Within HSE06, an O vacancy with added H near the interface of SiO2 on the polar faces of GaN (interface 1, GaN (0001) (Ga face)/amorphous SiO2, d = 2.5 Å into the SiO2) (remark: one site in one model; the passivant doesn't stay bonded at the defect; not checked against measurements) is found to have a H dissociation energy to an interstitial site 3.9 Å into a-SiO2, E_F at the GaN CBM (positive if bound) of 0.87 eV.